Within LDA, Zn<sub>2</sub>GaAl<sub>3</sub>O<sub>8</sub> (space group Cm) (-1.5% equibiaxial strain in (010)) is found to have a longest distance from Ga to its first shell of neighbours of 1.985 Å and a strain normal to the (010) plane of 1.612 %. ordered Ga<sub>0.5</sub>Al<sub>1.5</sub>O<sub>3</sub> (space group Cm) (+1% equibiaxial strain in (100)) was studied in GGA-PBE, where its longest distance from Ga to its first shell of neighbours equals 2.106 Å and its strain normal to the (100) plane equals -1.096 %. In<sub>3</sub>GaP<sub>2</sub>As<sub>2</sub> (space group Cm) (+1% equibiaxial strain in (001)) was studied in GGA-PBE, where its longest distance from Ga to its first shell of neighbours equals 2.511 Å and its strain normal to the (001) plane equals -0.903 %. Within GGA-PBE, GaTa (space group Cmmm) (ε_[010] = +3%, uniaxial) is found to have a longest distance from Ga to its first shell of neighbours of 3.114 Å and a mean transverse strain of -0.795 %. Within GGA-PBEsol, InGaO<sub>3</sub> (space group Cm) (ε_[010] = +2%, uniaxial) is found to have a longest distance from Ga to its first shell of neighbours of 2.106 Å and a mean transverse strain of -0.526 %. ordered Ga<sub>0.75</sub>Al<sub>0.25</sub>Sb (space group Amm2) was studied in LDA, where its longest distance from Ga to its first shell of neighbours equals 2.632 Å. Within GGA-PBE, GaInPSb (space group Pmm2) (+1% equibiaxial strain in (001)) is found to have a longest distance from Ga to its first shell of neighbours of 2.667 Å and a strain normal to the (001) plane of -0.922 %. Within GGA-PBEsol, ScGaInAlO<sub>6</sub> (space group Cm) (ε_[010] = +1.6%, uniaxial) is found to have a longest distance from Ga to its first shell of neighbours of 1.860 Å and a mean transverse strain of -0.493 %. Within GGA-PBEsol, ordered In<sub>0.5</sub>Ga<sub>1.5</sub>O<sub>3</sub> (space group Cm) (+0.5% equibiaxial strain in (010)) is found to have a longest distance from Ga to its first shell of neighbours of 2.166 Å and a strain normal to the (010) plane of -0.189 %. AgZn<sub>2</sub>GaO<sub>4</sub> (space group P2/m) (ε_[001] = +2.4%, uniaxial) was studied in GGA-PBEsol, where its longest distance from Ga to its first shell of neighbours equals 2.049 Å and its mean transverse strain equals -1.131 %. monoclinic gallium oxide (-1% equibiaxial strain in (100)) was studied in GGA-PBEsol, where its longest distance from Ga to its first shell of neighbours equals 2.064 Å and its strain normal to the (100) plane equals 1.281 %. Within GGA-PBEsol, ordered Ga<sub>1.5</sub>Al<sub>0.5</sub>O<sub>3</sub> (space group Cm) (ε_[001] = +2%, uniaxial) is found to have a longest distance from Ga to its first shell of neighbours of 2.075 Å and a mean transverse strain of -0.685 %. InGaPAs (space group I2<sub>1</sub>2<sub>1</sub>2<sub>1</sub>) (ε_[010] = -1%, uniaxial) was studied in GGA-PBEsol, where its longest distance from Ga to its first shell of neighbours equals 2.471 Å and its mean transverse strain equals 0.338 %. ordered Ga<sub>0.8</sub>Al<sub>0.2</sub>P (space group Cm) (+2% equibiaxial strain in (001)) was studied in GGA-PBE, where its longest distance from Ga to its first shell of neighbours equals 2.418 Å and its strain normal to the (001) plane equals -1.351 %. Within GGA-PBEsol, Li<sub>2</sub>Ga<sub>2</sub>Se<sub>3</sub>S (space group Cm) (+1% equibiaxial strain in (001)) is found to have a longest distance from Ga to its first shell of neighbours of 2.542 Å and a strain normal to the (001) plane of -0.966 %. ordered Ga<sub>0.5</sub>Al<sub>0.5</sub>P (space group Cm) (+2% equibiaxial strain in (010)) was studied in GGA-PBE, where its longest distance from Ga to its first shell of neighbours equals 2.433 Å and its strain normal to the (010) plane equals -1.032 %. Within GGA-PBEsol, Ga<sub>3</sub>PAsSb (space group Imm2) (+1% equibiaxial strain in (001)) is found to have a longest distance from Ga to its first shell of neighbours of 2.597 Å and a strain normal to the (001) plane of -0.921 %. ordered In<sub>0.5</sub>Ga<sub>0.5</sub>Te (space group I222) was studied in GGA-PBE, where its longest distance from Ga to its first shell of neighbours equals 3.636 Å. In<sub>3</sub>GaAlSb<sub>5</sub> (space group Cm) (-3% equibiaxial strain in (100)) was studied in GGA-PBE, where its longest distance from Ga to its first shell of neighbours equals 2.693 Å and its strain normal to the (100) plane equals 2.146 %. Within GGA-PBE, InGaAl2O6 (space group Cm) ((001) plane strained biaxially by -0.5%) is found to have a longest distance from Ga to its first shell of neighbours of 2.098 Å and a strain normal to the (001) plane of 0.340 %.